With r²SCAN, we obtain for Na2TiOS2 in P21/c an elastic constant (C46) of -2.5 GPa.
With r²SCAN+rVV10, we obtain for beta′-As2Te3 an elastic constant (C11) of 92.3 GPa, an elastic constant (C12) of 18.2 GPa, an elastic constant (C13) of 15.7 GPa, an elastic constant (C22) of 77.6 GPa, an elastic constant (C23) of 9.1 GPa and an elastic constant (C33) of 22.1 GPa.
With r²SCAN, we obtain for RuIrO4 in Cmmm an elastic constant (C44) of 109 GPa, an elastic constant (C55) of 127 GPa and an elastic constant (C66) of 28.5 GPa.
With r²SCAN, we obtain for tetragonal RuRh4 in I4/m, No. 87 an elastic constant (C16) of -37.3 GPa.
Calculations on tetragonal Ti8FeCu3 in P4/mmm, No. 123 with r²SCAN yield an elastic constant (C11) of 241 GPa, an elastic constant (C12) of 73.9 GPa, an elastic constant (C13) of 112 GPa, an elastic constant (C33) of 180 GPa, an elastic constant (C44) of 84.0 GPa and an elastic constant (C66) of 49.0 GPa.
With r²SCAN, we obtain for tetragonal SrAu3Ge in P4/nmm, No. 129 an elastic constant (C11) of 89.6 GPa, an elastic constant (C12) of 65.1 GPa, an elastic constant (C13) of 78.1 GPa, an elastic constant (C33) of 129 GPa, an elastic constant (C44) of 30.5 GPa and an elastic constant (C66) of 38.0 GPa.
Calculations on monoclinic CaY2Ni4Ga2 in C2/m, No. 12 with r²SCAN yield an elastic constant (C46) of 13.4 GPa.
Calculations on monoclinic C6H6Li2O6 in C2/m, No. 12 with r²SCAN+rVV10 yield an elastic constant (C44) of 7.4 GPa, an elastic constant (C55) of 31.2 GPa, an elastic constant (C66) of 9.6 GPa, an elastic constant (C15) of 1.9 GPa, an elastic constant (C25) of -1.4 GPa and an elastic constant (C35) of -8.4 GPa.